Simulation summary

C2H12F6N2Si in Pnnm by r²SCAN+rVV10 -> shear modulus 4.8 GPa, tensile modulus 13.2 GPa, Poisson coefficient 0.38, density 1.73 g cm⁻³, K 17.1 GPa, universal elastic anisotropy (A_U) 1.3
rhombohedral Cr₂Ru₂N in R3̄m by DFT-r2SCAN -> shear modulus 163 GPa, tensile modulus 397 GPa, Poisson coefficient 0.21, density 9.45 g cm⁻³, K 231 GPa, universal elastic anisotropy (A_U) 0.18